[PET-OMat-S (machine-learned potential)] ordered In0.375Ga0.625Sb in #156: formation energy from the elements = -0.11 eV atom⁻¹
[optB86b-vdW] cubic Mn3Ga in #225: volume = 11.8 Å³/atom
[r2SCAN] HfNiCuIn in #216, -1% biaxial strain in the (001) plane: frequency of the lowest Γ-point optical mode (negative values denote imaginary frequencies) = 130.3 cm^-1
[vdW-DF2] ordered AlP0.5Sb0.5 in #160 (remark: without LO-TO splitting): highest Γ-point phonon frequency = 403 cm^-1